First-principles data

TiNi2CuAl2 in Amm2 / GGA-PBEsol / average DOS within approximately ±0.2 eV of the Fermi level: 0.673 states/eV per atom / Voigt–Reuss–Hill shear modulus: 59.65 GPa / polycrystalline Young's modulus (Hill): 159.2 GPa / Poisson's ratio (Hill): 0.334 / polycrystalline P-wave velocity: 6.196 km/s / transverse acoustic velocity vT in polycrystalline form: 3.092 km/s
Ta3W2C5(010) surface in No. 71, 8.8 Å thick layer / r²SCAN / surface energy γ: 1.35 J/m^2
CrPd6Sn in No. 123, point defect Pd_Cr⁰, relative to the pure elements, supercell of 32 atoms / MACE-MPA-0 (machine-learned potential) / ΔEf: 0.22 eV
LaYNiCu in No. 38, point defect Ni_Cu⁰, relative to the pure elements, supercell of 24 atoms / DFT-LDA (remark: doubtful: it includes the strain energy of another functional's geometry) / ΔEf: -0.17 eV
Ag2CdSnTe4 in I-42m, I substituting for Te, 1 in 16 / r2SCAN+rVV10 (remark: doubtful) / substitution energy E_sub: -0.18 eV
YFeGe(100) surface in No. 139, 8.0 Å thick layer / DFT-LDA (remark: doubtful: it includes the strain energy of another functional's geometry) / surface energy γ: 1.89 J/m^2
LiSnBr3(010) surface in No. 11, 8.6 Å thick layer / MS-PBEl / ionization potential: 6.21 eV
PdPt2CoNi in No. 99 / GGA-PBEsol / average DOS within approximately ±0.4 eV of the Fermi level: 1.356 states/eV per atom / spin polarization around the Fermi energy: -38.51 % / maximum atom-resolved spin moment: 1.893 μ_B
Sr2Ag2PBi in P3m1, (11-20) surface, 4.6 Å film / HSE / theoretical band gap: 1.13 eV
Y5ScGa2O2 in No. 38 / MACE-MPA-0 (machine-learned potential) / bulk modulus B: 74 GPa
In2Ga2NSb3 in No. 5, point defect C_N, substitution level 1/4 / HSE / theoretical energy gap between occupied and unoccupied states: 0.000 eV
SrRuPb2O6 in No. 14 / mBEEF (remark: doubtful: it includes the strain energy of another functional's geometry) / heat of formation: -1.56 eV per atom